Simulation summary

Formula  System  Functional  Remark  log10(r/s⁻¹) per free site from the gas at 1 Torr and 400 °C  log10(r/s⁻¹) per free site from the gas at 1 Torr and 600 °C  log10(r/s⁻¹) per free site from the gas at 1 Torr and 800 °C  log10(r/s⁻¹) per free site from the gas at 1 Torr and 1000 °C
clean silicon (111)-2×2 surface with adatoms  reaction Si3H8(g) → Si2H5* + SiH3* (dissociative adsorption; Si2H5 goes to the Si adatom and SiH3 to the Si rest atom) at an adatom and the nearest rest atom (bare Si and bare Si), cell area 1.54 nm²  transition-state theory on RPBE//r2SCAN+rVV10  r2SCAN+rVV10 missed its lab check on barriers  -4.3  -3.1  -2.3  -1.7